Crystal  Symmetry  Theory  Mean distance from V to its 10 nearest neighbours [Å]
MoV3Ge8  Immm  r²SCAN  2.681